Calculated properties

At the DFT-r2SCAN level, monoclinic Hf2Ta3C5 [C2/m] shows a density of states within about 0.4 eV of the Fermi energy of 0.244 states/eV per atom.
According to DFT-PBEsol, the (0001) surface of α-quartz GeO2 [P3221] (9.5 Å film) has a surface formation energy of 0.63 J m⁻².
At the optB88-vdW level, 1T-TiSe2 [P-3m1] shows a ΔH_f of -1.19 eV atom⁻¹.
At the PET-MAD-S 1.6 (machine-learned potential) level, cubic RbKZn2F6 [Fm-3m] shows a K_0 of 83 GPa.
According to DFT (LDA), a two-dimensional crystal of monoclinic HfZrS2Se2 [Cm] (1 layer) has an electron affinity χ of 5.43 eV.
At the DFT-PBE level, the (010) surface of BiSb3S2Te4 [Cm] (8.3 Å film) shows a surface formation energy of 0.18 J m⁻².
According to DFT-PBEsol, the (11-20) surface of GeSnC2 [R3m] (3.4 Å film) (remark: doubtful: it includes the strain energy of another functional's geometry) has a surface formation energy of 1.04 J m⁻².
At the RPBE level, a (010)-oriented surface of orthorhombic rubidium sulfide (Rb2S) [Pnma] (10.1 Å film) shows an ionization potential of 2.77 eV.
In the lab, Cu2ZnSnS4 (I-4) shows a = 5.424, c = 10.861 Å (kesterite) and a density of 4.547 g/cm³ (kesterite, powder, X-ray density, X-ray diffraction). According to DFT-PBEsol, tetragonal CZTS (Cu2ZnSnS4) [I-4] has a length of lattice vector a of 5.382 Å, a c-axis lattice parameter of 10.77 Å, a theoretical density of 4.678 g/cm³, an average nearest-neighbor distance of 2.306 Å and a S–neighbour distance averaged over the 4 closest atoms of 2.333 Å.
At the DFT-r2SCAN level, a Se dopant on a N site (Se_N) (next to 2 Ga and 2 In) in monoclinic In2GaN2As [C2] (1 in 10) (remark: doubtful: it includes the strain energy of another functional's geometry) shows a ΔE_sub of -1.24 eV.
At the DFT-r2SCAN level, a neutral In-site vacancy (V_In) (site 4 of 5) in monoclinic In5P4As [Cm] (30-atom cell, from the pure elements) shows a formation energy of 4.89 eV.
Experimentally, Mo2C (phase not stated) has a work function of 4.74 eV. According to DFT (LDA), a (001)-oriented surface of orthorhombic dimolybdenum carbide (Mo2C) [Pbcn] (10.4 Å film) has a vacuum work function of 4.05 eV.
At the DFT-PBE level, hexagonal Ta2CSe [P-6m2] shows a length of lattice vector a of 3.180 Å, a c-axis lattice parameter of 6.606 Å, a theoretical density of 13.00 g/cm³, an average nearest-neighbor distance of 2.392 Å and a minimum distance between any two atoms of 2.308 Å.
According to HSEsol, Sn3S2Se4 [P-3m1] has a calculated largest energy gap near the Fermi level of 1.104 eV and a calculated energy of the lowest unoccupied state relative to the highest occupied state of 1.104 eV.
At the PBE+D4 level, the (100) surface of Ga2NP [Pmn21] (3.5 Å film) shows an ionization potential of 5.61 eV.
At the PW91 level, monoclinic Pb5Se3Te2(100) [C2/m] (12.9 Å film) (remark: doubtful: it includes the strain energy of another functional's geometry) shows a surface formation energy of 0.35 J m⁻².